Task: estimate the r2SCAN+U result for FrNi(CO3)2 [R-3].
Answer: PDOS(E_F) of nickel 3d orbitals per eV per atom of Ni 0.18, PDOS(E_F) of carbon 2p orbitals per eV per atom of C 0.002 and PDOS(E_F) of oxygen 2p orbitals per eV per atom of O 0.29

Task: estimate the r²SCAN result for monoclinic Co1 Fe2 [C2/m, monoclinic].
Answer: PDOS(E_F) of iron 3d orbitals per eV per atom of Fe 0.28 and PDOS(E_F) of cobalt 3d orbitals per eV per atom of Co 0.25

Q: What does r²SCAN give for Sr2Pt4ZnAs3 [P-4m2]?
A: The PDOS(E_F) of strontium 4d orbitals per eV per atom of Sr is 0.34, the PDOS(E_F) of platinum 5d orbitals per eV per atom of Pt is 0.39, the PDOS(E_F) of zinc 3d orbitals per eV per atom of Zn is 0.008, the PDOS(E_F) of arsenic 4s orbitals per eV per atom of As is 0.061 and the PDOS(E_F) of arsenic 4p orbitals per eV per atom of As is 0.43.

Task: estimate the r2SCAN+rVV10 result for Tb16B4Br23 [C2/m].
Answer: PDOS(E_F) of terbium 5d orbitals per eV per atom of Tb 0.31, PDOS(E_F) of boron 2p orbitals per eV per atom of B 0.017 and PDOS(E_F) of bromine 4p orbitals per eV per atom of Br 0.010

Task: estimate the r²SCAN result for rhombohedral Rh4 Sc3 Y1 [R-3m, rhombohedral].
Answer: PDOS(E_F) of yttrium 4d orbitals per eV per atom of Y 0.23, PDOS(E_F) of scandium 3d orbitals per eV per atom of Sc 0.24 and PDOS(E_F) of rhodium 4d orbitals per eV per atom of Rh 0.27

Q: What does r²SCAN give for tetragonal Ag1 La2 Sn2 [P4/mbm, tetragonal]?
A: The PDOS(E_F) of lanthanum 5d orbitals per eV per atom of La is 0.94, the PDOS(E_F) of lanthanum 4f orbitals per eV per atom of La is 0.061, the PDOS(E_F) of silver 4d orbitals per eV per atom of Ag is 0.068, the PDOS(E_F) of tin 5s orbitals per eV per atom of Sn is 0.010 and the PDOS(E_F) of tin 5p orbitals per eV per atom of Sn is 0.26.

Q: What does r²SCAN give for tetragonal N2 Ni1 Y2 [I4/mmm, tetragonal]?
A: The PDOS(E_F) of yttrium 4d orbitals per eV per atom of Y is 0.059, the PDOS(E_F) of nickel 3d orbitals per eV per atom of Ni is 0.27 and the PDOS(E_F) of nitrogen 2p orbitals per eV per atom of N is 0.11.

Q: What does r²SCAN give for tetragonal Cr1 Cu1 Ga2 [P4/mmm, tetragonal]?
A: The PDOS(E_F) of chromium 3d orbitals per eV per atom of Cr is 0.64, the PDOS(E_F) of copper 3d orbitals per eV per atom of Cu is 0.10, the PDOS(E_F) of gallium 4s orbitals per eV per atom of Ga is 0.038 and the PDOS(E_F) of gallium 4p orbitals per eV per atom of Ga is 0.22.

Q: What does r²SCAN give for tetragonal Cu2 Ge1 Si1 Y1 [I4mm, tetragonal]?
A: The PDOS(E_F) of yttrium 4d orbitals per eV per atom of Y is 0.37, the PDOS(E_F) of copper 3d orbitals per eV per atom of Cu is 0.081, the PDOS(E_F) of germanium 4s orbitals per eV per atom of Ge is 0.016, the PDOS(E_F) of germanium 4p orbitals per eV per atom of Ge is 0.23 and the PDOS(E_F) of silicon 3p orbitals per eV per atom of Si is 0.22.

Task: estimate the r²SCAN result for PuOsB4 [Pbam].
Answer: PDOS(E_F) of plutonium 6d orbitals per eV per atom of Pu 0.12, PDOS(E_F) of plutonium 5f orbitals per eV per atom of Pu 1.24, PDOS(E_F) of osmium 5d orbitals per eV per atom of Os 0.23 and PDOS(E_F) of boron 2p orbitals per eV per atom of B 0.052

Q: What does r²SCAN give for orthorhombic Fe6 Ga6 La1 [Immm, orthorhombic]?
A: The PDOS(E_F) of lanthanum 5d orbitals per eV per atom of La is 0.52, the PDOS(E_F) of lanthanum 4f orbitals per eV per atom of La is 0.071, the PDOS(E_F) of iron 3d orbitals per eV per atom of Fe is 0.80, the PDOS(E_F) of gallium 4s orbitals per eV per atom of Ga is 0.032 and the PDOS(E_F) of gallium 4p orbitals per eV per atom of Ga is 0.32.

Q: What does r2SCAN+rVV10 give for orthorhombic As1 Ca1 Sb1 [Cmcm, orthorhombic]?
A: The PDOS(E_F) of calcium 3d orbitals per eV per atom of Ca is 0.17, the PDOS(E_F) of antimony 5s orbitals per eV per atom of Sb is 0.045, the PDOS(E_F) of antimony 5p orbitals per eV per atom of Sb is 0.37, the PDOS(E_F) of arsenic 4s orbitals per eV per atom of As is 0.026 and the PDOS(E_F) of arsenic 4p orbitals per eV per atom of As is 0.30.

Q: What does r²SCAN give for orthorhombic Bi1 Pd4 Se1 [Imma, orthorhombic]?
A: The PDOS(E_F) of palladium 4d orbitals per eV per atom of Pd is 0.30, the PDOS(E_F) of bismuth 6s orbitals per eV per atom of Bi is 0.051, the PDOS(E_F) of bismuth 6p orbitals per eV per atom of Bi is 0.32 and the PDOS(E_F) of selenium 4p orbitals per eV per atom of Se is 0.42.

Q: What does r²SCAN give for orthorhombic N1 Rh1 Zr3 [Cmcm, orthorhombic]?
A: The PDOS(E_F) of zirconium 4d orbitals per eV per atom of Zr is 0.56, the PDOS(E_F) of rhodium 4d orbitals per eV per atom of Rh is 0.51 and the PDOS(E_F) of nitrogen 2p orbitals per eV per atom of N is 0.057.

Task: estimate the r²SCAN result for LaYRu [P-62m].
Answer: PDOS(E_F) of lanthanum 5d orbitals per eV per atom of La 0.80, PDOS(E_F) of lanthanum 4f orbitals per eV per atom of La 0.069, PDOS(E_F) of yttrium 4d orbitals per eV per atom of Y 0.64 and PDOS(E_F) of ruthenium 4d orbitals per eV per atom of Ru 0.31

Task: estimate the r²SCAN result for tetragonal Al4 In1 La5 [P4/mmm, tetragonal].
Answer: PDOS(E_F) of lanthanum 5d orbitals per eV per atom of La 0.35, PDOS(E_F) of lanthanum 4f orbitals per eV per atom of La 0.048, PDOS(E_F) of indium 5s orbitals per eV per atom of In 0.032, PDOS(E_F) of indium 5p orbitals per eV per atom of In 0.20 and PDOS(E_F) of aluminum 3p orbitals per eV per atom of Al 0.13